1. MgCdMn4Te6 (P3m1): SevenNet-0 (machine-learned potential) (remark: not the ground state) shear modulus (Hill average) 8.08 GPa, Young's modulus (Hill average) 22.56 GPa, elastic constant C11 47.03 GPa, elastic constant C12 30.60 GPa, elastic constant C13 29.08 GPa, elastic constant C33 53.64 GPa
2. Ag7Pt (Fm-3m): DFT-r2SCAN volume 16.9 Å³ per atom
3. Li3ClBr2 (Imm2): DFT-PBEsol static dielectric constant 4.8
4. silicon carbide (P3m1), (11-20) biaxial strain, ε = -1.5%: Tersoff (force field) (remark: doubtful: the result may have an error that comes from the set-up or the analysis) lowest optical phonon at the zone centre (negative if imaginary) 170.1 cm⁻¹